Computed values

monoclinic HfO2 (P21/c), N(O) defect, on the O site with 3 Hf neighbours at a mean 2.08 Å, net spin 1 μB at charge +2 and 0 μB at charge +1, in a metastable form at charge +2 | r2SCAN (remark: one charge is never the lowest (negative U); such energies were too low in their lab check) | vertical photoluminescence energy for electron capture at charge +2 2.46 eV
low quartz (SiO2), Mg(Si) defect, net spin 1 μB at charge +1 and 0 μB at charge 0 | r2SCAN (remark: it has rearranged away from the named sites; the same atoms are lower as another defect; the spin is unsure; such energies were too low in their lab check) | vertical photoluminescence energy for electron capture at charge +1 5.21 eV | vertical photoionisation energy for hole release from charge state +1 1.40 eV
β-Si3N4 (P63/m), Bi(Si) defect, net spin 1 μB at charge 0 and 0 μB at charge -1, in a metastable form at charge -1 | DD-r2SCAN (remark: one charge is never the lowest (negative U); such values missed their lab check) | vertical photoluminescence energy for electron capture at charge 0 2.69 eV | Franck-Condon photoionization energy for electron release from charge -1 4.53 eV | Eem for hole capture at q = -1 (vertical, if radiative) 2.42 eV | vertical photoionisation energy for hole release from charge state 0 4.26 eV
InGaZnO4 (P2/m), Va(Zn) defect, with its cations ordered, net spin 1 μB at charge -1 and 0 μB at charge -2 | DD-r2SCAN (remark: one charge is never the lowest (negative U); such values missed their lab check) | vertical photoluminescence energy for electron capture at charge -1 1.08 eV | Franck-Condon photoionization energy for electron release from charge -2 3.35 eV | Eem for hole capture at q = -2 (vertical, if radiative) 0.73 eV | vertical photoionisation energy for hole release from charge state -1 3.00 eV
wurtzite AlN (P63mc), Ru on Al's site, net spin 2 μB at charge -1 and 3 μB at charge -2 | r2SCAN (remark: the spin is unsure; a lower electronic state was found; such energies were too low in their lab check) | vertical photoluminescence energy for electron capture at charge -1 0.16 eV | Franck-Condon photoionization energy for electron release from charge -2 2.16 eV | Eem for hole capture at q = -2 (vertical, if radiative) 2.75 eV | vertical photoionisation energy for hole release from charge state -1 4.74 eV